First-principles data

DFT (PBEsol) run on trigonal NbSi₃C₄ (P3m1) finished: density of states within about 0.2 eV of the Fermi level = 0.422 states/eV per atom
GLLB-SC run on orthorhombic Ge₂NBr (Pmn2₁), in the Ge₂NCl lattice finished: calculated smallest direct gap = 1.234 eV
DFT (PBE) run on hexagonal Tl₂VCS (P6̄m2) finished: volume = 20.5 Å³ per atom
DFT (PBE) run on tetragonal Zr₂CN (P4/mmm), (001) in-plane biaxial strain of -1.2% finished: lattice constant a = 3.252 Å, lattice constant c = 4.675 Å, density = 7.001 g/cm³, mean distance to the nearest neighbour = 2.300 Å, shortest distance from N to its first shell of neighbours = 2.300 Å, longest distance from N to its first shell of neighbours = 2.338 Å
GFN1-xTB (tight binding) run on trigonal ordered AlP₀.₅As₀.₅ (P3m1), (112̄0) in-plane biaxial strain of -4.5% finished: energy relative to the unstrained cell = 30.56 meV/atom, mean in-plane stress, positive in tension = -4.318 GPa
DFT (PBEsol) run on monoclinic zirconium titanium nickel silicide (Zr₂TiNiSi₄) (Pm), (010) in-plane biaxial strain of -3% finished: longest distance from Ti to its first shell of neighbours = 2.773 Å, strain normal to the (010) plane = 2.817 %
r²SCAN+rVV10 run on tetragonal calcium tin oxide (CaSnO₂) (P4mm) (remark: doubtful: the cell is unstable against strain in DFT) finished: shear modulus (Hill average) = 15.86 GPa, Young's modulus (Hill average) = 42.25 GPa, elastic constant C11 = 92.26 GPa, elastic constant C12 = 87.23 GPa, elastic constant C13 = 23.75 GPa, elastic constant C33 = 30.82 GPa
PBE+D3(BJ) run on monoclinic ordered ZrS₀.₂₅Se₁.₅Te₀.₂₅ (Pm) finished: energy of formation = -1.18 eV per atom
DFT (PBE) run on CaGa2 (P6/mmm), started as P-3m1 (remark: doubtful: it includes the strain energy of another functional's geometry) finished: energy relative to the R-3m structure = -130.0 meV/atom
DFT-LDA run on orthorhombic Au-Ag-In-Sn compound Au₄AgIn₂Sn (Pmm2) finished: density of states within about 0.2 eV of the Fermi level = 0.320 states/eV per atom
r²SCAN+rVV10 run on monoclinic SnSSe (C2/m), -0.5% axial strain in the [010] direction (remark: doubtful: it includes the strain energy of another functional's geometry) finished: energy relative to the unstrained cell = -0.073 meV/atom
WC run on L12 Ag₃Au finished: lowest optical phonon at the zone centre (negative if imaginary) = 112.9 cm⁻¹